Simulation summary

hydroxylated anatase TiO2(001) with 4.7×10¹⁴ cm⁻² terminal OH groups, reaction O-H* + SiCl4 → O-SiCl3* + HCl (first ligand exchange), 1.28 nm² cell
functional: ωB97M-V//r2SCAN+rVV10
remark: not checked against measurements
reaction energy from separated reactants to separated products, best site found: -0.61 eV

fragmentation of adsorbed Mo(PF3)6 into Mo(PF3)5 and PF3 adspecies on Si-terminated Mo5Si3(110)
functional: optB88-vdW//rev-vdW-DF2
remark: this method puts whole depositions too far uphill
reaction energy E_rxn, non-interacting separate adsorbates: -0.80 eV

slab of Si(110) whose top-layer atoms are each capped with one H, etch step (*Si)(*SiH)2SiH → the surface without it + SiH2(g) (SiH2 leaving, with its neighbour's H), 1.25 nm² cell
functional: r2SCAN+rVV10
remark: this method missed its lab check on desorption; for the first to leave a perfect terrace
energy change on reaction to the separated products: 5.84 eV

Cl-covered Ru(10-10) (1.1 Cl atoms per nm² on the terrace), etch step *RuO + *Cl → RuOCl(g) (the Ru is an adatom, and takes Cl from the terrace), 0.92 nm² cell
functional: rev-vdW-DF2//r2SCAN+rVV10
remark: not checked against measurements; its electronic state is in doubt; r2SCAN+rVV10's magnetism here may be an artefact; the open-shell product is less sure
ΔE to the separated products: 6.61 eV
product desorption energy: 6.61 eV
ΔE_des of the volatile product from its most stable adsorbed configuration located: 7.01 eV

non-crystalline SiO2 with 4.1 surface OH per nm², reaction O-H* + O-B(OH)2* → (O)2B(OH)* + H2O (condensation; following O-H* + BCl3 → O-BCl2* + HCl and then O-BCl2* + H2O → O-BCl(OH)* + HCl and then O-BCl(OH)* + H2O → O-B(OH)2* + HCl; the grafted B is bonded to one O of the surface), 1.45 nm² cell
functional: r2SCAN+rVV10
remark: not checked against measurements; one patch of a glass that a learned potential made
E_rxn to fully separated products: 0.32 eV
E_rxn to the isolated products, best site sampled: 0.15 eV
ΔEr to the adsorbed product state, prior to desorption: -0.15 eV
desorption energy of the gaseous product: 0.47 eV

the reaction SiOC(CH3)(CHC(CH3)(O))* → acac* + Si* on Co/Si-terminated CoSi2(110), acac: acetylacetonate
functional: r2SCAN+rVV10//rev-vdW-DF2
remark: not checked against measurements
reaction energy E_rxn, non-interacting separate adsorbates: -0.23 eV

surface reaction Ru(OH)_ads → RuO_ads + H_ads on RuAl(110), Al/Ru termination
functional: RPBE//rev-vdW-DF2
remark: this method puts whole depositions too far uphill
reaction energy E_rxn, non-interacting separate adsorbates: -0.01 eV

organosilicate glass (SiCOH) with CH2 as a quarter of its bridges (modelled as Si32C16O48H32), reaction Si-O + H2S → Si-SH + H-O of one molecule with one Si-O bond, at one 1.63 Å bond picked as typical, with the attacked Si bonded to 4 O, and the leaving O to 2 Si at an angle of 144° to the bond
functional: r2SCAN on r2SCAN+rVV10 geometries
remark: the same calculation in r2SCAN+rVV10 missed its lab check on reaction energies; the glass is a bond-switching model
ΔE_rxn (vs. free molecule + empty glass, negative = favourable): 2.31 eV

HCOOH* → CHOH* + O* on acac-precovered Ir(111) (3.1 acac/nm²), 1.61 nm² cell, acac: acetylacetonate
functional: optB88-vdW//rev-vdW-DF2
remark: not checked against measurements; the layer rearranges into a lower form than its reference; the layer has a lower arrangement that the search missed; the search may have missed a lower arrangement of the layer
reaction energy E_rxn, non-interacting separate adsorbates: 1.19 eV

otherwise clean Si0.5Ge0.5(001)-2×1 with its in-plane lattice constant fixed to that of Si (strain −2.0%), reaction GaCH3* → Ga* + CH3* (decomposition of an adsorbed fragment; the group's CH3 moves to a surface Ge atom that is bonded to its site) bridging neighbouring atoms of two dimers in one row (Si and Si), 2.36 nm² cell
functional: HSE06-D3(BJ)//r2SCAN+rVV10
remark: not checked against measurements; one random arrangement of the alloy; the reference surface relaxed to a lower form
energy of reaction: -0.51 eV

hydrogenated amorphous silicon carbide (SiC:H) with 42% H (modelled as Si40C44H60), reaction Si-CH3 + H2S → Si-SH + CH4 of one molecule with one Si-CH3 bond, at one 1.89 Å bond picked for a low product, with the attacked Si bonded to 4 C, and the leaving C to 3 H and 1 Si at angles of 104°, 109° and 122° to the bond
functional: PBE0-D3(BJ) on r2SCAN+rVV10 geometries
remark: the same calculation in r2SCAN+rVV10 missed its lab check on reaction energies; the glass is a bond-switching model
overall reaction energy from the separated molecule and glass to the reacted glass and gaseous by-product (negative if exothermic): -1.01 eV

reaction Ti(CH3CH(CH3)O)4* → Ti(CH3CH(CH3)O)3* + CH3CH(CH3)O* on Si-terminated C54-TiSi2(111)
functional: optB88-vdW//rev-vdW-DF2
remark: this method puts whole depositions too far uphill
reaction energy E_rxn, non-interacting separate adsorbates: 0.05 eV

reaction Hf(N(CH3)2)(NH2)(Cp)* → Hf(N(CH3)2)(Cp)* + NH2* on Hf/N-terminated HfN(100)
functional: RPBE//rev-vdW-DF2
remark: this method puts whole depositions too far uphill
reaction energy E_rxn, non-interacting separate adsorbates: 0.50 eV

F-covered Ta(110) (0.8 F atoms per nm² on the terrace), etch step *Ta + *F → TaF(g) (the Ta is an adatom, and takes F from the terrace), 1.23 nm² cell
functional: rev-vdW-DF2//r2SCAN+rVV10
remark: not checked against measurements; its electronic state is in doubt
ΔE to the separated products: 6.03 eV
reaction energy with the products still adsorbed: 0.03 eV
product desorption energy: 6.00 eV

elementary step SiF3CH3* → CH3* + SiF3* over (Ni,Si)-terminated NiSi(010) indexed with b < a < c
functional: rev-vdW-DF2
remark: not checked against measurements
reaction energy E_rxn, non-interacting separate adsorbates: -0.63 eV

the reaction SiHBr3* → SiHBr2* + Br* on Si-terminated hexagonal MoSi2(10-11)
functional: rev-vdW-DF2
remark: not checked against measurements; the surface itself rearranges; a bond is so stretched that an adsorbate may be little more than its pieces
reaction energy E_rxn, non-interacting separate adsorbates: -1.30 eV

(001) SnF4 surface, ligand transfer F* + BCl3 → Cl* + BFCl2, which hands Cl to a top Sn atom (originally bonded to 6 F; already with 2 Cl in place of as many F), 1.65 nm² cell
functional: RPBE//r2SCAN+rVV10
remark: not checked against measurements; the product has a lower form
reaction energy from the separated reactants to the separated products: -0.73 eV

hydroxylated rutile SnO2(110) with 4.7 terminal OH and 4.7 bridging OH per nm², reaction O-Sn(NMe2)3* + OH → O-Sn(NMe2)2(OH)* + NMe2 (ligand's substitution by a radical; following O-H* + Sn(NMe2)4 → O-Sn(NMe2)3* + HNMe2; the grafted Sn is bonded to one O and one OH of the surface), 1.29 nm² cell
functional: rev-vdW-DF2//r2SCAN+rVV10
remark: not checked against measurements; sensitive to the slab's thickness; the starting surface has a lower form
reaction energy from separated reactants to separated products: -1.63 eV

otherwise H-covered Ge(001)-2×1, reaction I* + H* → HI(g) (recombinative desorption) at the two atoms of one dimer (Ge-I and Sn-H), 2.56 nm² cell
functional: HSE06-D3(BJ)//r2SCAN+rVV10 with a ωB97M-V cluster correction
remark: not checked against measurements
E_rxn to fully separated products: 2.18 eV
ΔEr to the adsorbed product state, prior to desorption: 1.63 eV
desorption energy of the gaseous product: 0.55 eV

reaction SiC(CH3)(CHC(CH3)(O))(O)* → acac* + Si* on Rh(100), acac: acetylacetonate
functional: optB88-vdW//rev-vdW-DF2
remark: not checked against measurements
reaction energy E_rxn, non-interacting separate adsorbates: -1.47 eV

reaction MoHCp2Cl* → MoCp2Cl* + H* on Mo(110)
functional: r2SCAN+rVV10//rev-vdW-DF2
remark: this method puts whole depositions too far uphill; an adsorbate's ring lies on the surface, and has nearly left its metal
reaction energy E_rxn, non-interacting separate adsorbates: -0.05 eV

(0001) surface of β-Si3N4 with 6.0 NH2 nm⁻² and 6.0 NH nm⁻², etch step (*N)2SiF2 + HF(g) + H2O(g) → (*N)SiF3 + *NH + H2O(g) (HF breaking the Si-N back bond, with H2O as the proton's relay; once the site has reacted with 1 HF; the site also has a dative bond to *NH2), 1.50 nm² cell
functional: ωB97M-V//r2SCAN+rVV10
remark: not checked against measurements
reaction energy from the separated reactants to the separated products: -0.71 eV
ΔE from separated reactants to adsorbed products, prior to desorption: -1.15 eV

step Al(C2H5)3F* + ZrF3* → Al(C2H5)2F* + Zr(C2H5)F3* on ZrAl3(110) (D0_23 structure, Al-terminated)
functional: rev-vdW-DF2
remark: this method puts whole depositions too far uphill
reaction energy E_rxn, non-interacting separate adsorbates: -0.95 eV

otherwise H-covered Ge(001) with a (2×1) reconstruction, reaction AsH2* + H* → AsH* + H2(g) (elimination from an adsorbed fragment; the group's H leaves with the other site's H) at the two atoms of one dimer (Ge-AsH2 and Ge-H), 2.56 nm² cell
functional: rev-vdW-DF2//r2SCAN+rVV10
remark: not checked against measurements
E_rxn to the isolated products, best site sampled: 0.69 eV

NH3* → NH2* + H* on θ-CuAl2(101) (Al/Cu-terminated)
functional: optB88-vdW//rev-vdW-DF2
remark: not checked against measurements
reaction energy E_rxn, non-interacting separate adsorbates: -0.38 eV

β-ZrF4(100) slab with one ZrF4 unit added, ligand transfer F* + Zn(C2H5)2 → C2H5* + ZnF(C2H5), which hands C2H5 to the added Zr atom (originally bonded to 6 F), 1.54 nm² cell
functional: rev-vdW-DF2//r2SCAN+rVV10
remark: not checked against measurements; the product has a lower form
reaction energy from the separated reactants to the separated products: 1.50 eV
product desorption energy: 1.87 eV

Pt(CH2CHCH2)2* → Pt(CH2CHCH2)(CH2CHCH)* + H* on Pt(111)
functional: rev-vdW-DF2
remark: this method puts whole depositions too far uphill
reaction energy E_rxn, non-interacting separate adsorbates: -0.02 eV

Al(CH3)2ClI* → Al(CH3)2Cl* + I* step on a η2-CuAl(001) slab with Al/Cu termination, Miller indices referred to axes b < c < a
functional: RPBE//rev-vdW-DF2
remark: this method puts whole depositions too far uphill
reaction energy E_rxn, non-interacting separate adsorbates: -0.24 eV

amorphous Sc2O3, reaction Sc-O + HF → Sc-F + H-O of one molecule with one Sc-O bond, at one 2.11 Å bond picked for a low product, with the attacked Sc bonded to 6 O, and the leaving O to 4 Sc at angles of 101°, 104° and 113° to the bond
functional: PBE0-D3(BJ) on r2SCAN+rVV10 geometries
remark: the same calculation in r2SCAN+rVV10 missed its lab check on reaction energies; a learned potential made the glass; other bonds change too; the search is unsure in glasses with a metal; the molecule falls apart with no barrier; the attacked bond doesn't fully break
ΔE_rxn (vs. free molecule + empty glass, negative = favourable): -1.85 eV

As2Se3 glass, reaction Se-Se + H2 → Se-H + H-Se of one molecule with one Se-Se bond, at one 2.36 Å bond picked as typical, with the attacked Se bonded to 1 Se and 1 As, and the leaving Se to 1 Se and 1 As at an angle of 97° to the bond
functional: r2SCAN+rVV10
remark: this method missed its lab check on reaction energies; a learned potential made the glass
ΔE_rxn (vs. free molecule + empty glass, negative = favourable): 0.13 eV

CH2N(CH2)CH2CH2N* → CH2CH2N(CH2)CH2* + N* on the Al-terminated Ni2Al3(10-11) surface
functional: optB88-vdW//rev-vdW-DF2
remark: not checked against measurements
reaction energy E_rxn, non-interacting separate adsorbates: -0.83 eV

amorphous Ga2O3, reaction Ga-O + H2 → Ga-H + H-O of one molecule with one Ga-O bond, mean over 3 typical bonds
functional: r2SCAN+rVV10
remark: this method missed its lab check on reaction energies; a learned potential made the glass; the search is unsure in glasses with a metal; reducing the cations instead may be far more favourable; at some sites the attacked bond doesn't fully break
ΔE_rxn (vs. free molecule + empty glass, negative = favourable): 1.04 eV